When hcp Al (applied [1$\bar{1}$00]–[0001] shear of +3.6%) is calculated with EAM (force field), the frequency of the lowest Γ-point optical mode (negative values denote imaginary frequencies) is 116.8 cm^-1.
When VO$_{2}$F in Imma, orthorhombic (same cell size and shape as TaO$_{2}$F) is calculated with HSE06 hybrid DFT, the average nearest-neighbor distance is 1.937 angstrom and the mean bond length between the V site and its 6 nearest neighbours is 1.973 angstrom.
When GeNb$_{3}$C$_{3}$Sn in Pmm2, orthorhombic (+1% (001) biaxial strain) is calculated with r2SCAN+rVV10, the mean atomic volume is 16.9 Å^3/atom.
When Na$_{2}$NiO$_{2}$ in R$\bar{3}$m, rhombohedral (same cell size and shape as Ag$_{2}$NiO$_{2}$) is calculated with DFT (PBEsol), the frequency of the lowest Γ-point optical mode (negative values denote imaginary frequencies) is 116.5 cm^-1.